Calculated properties

With r²SCAN, we obtain for CdAlIO<sub>6</sub> in P-31c (for T = 600 K) a lattice thermal conductivity along the a axis within a single 100 nm grain of 4.0 W/m-K, a single-grain lattice thermal conductivity κ<sub>l</sub> (b axis, 100 nm grain) of 4.0 W/m-K and an intragranular κ<sub>lat</sub> along the c axis (grain size 100 nm) of 2.0 W/m-K.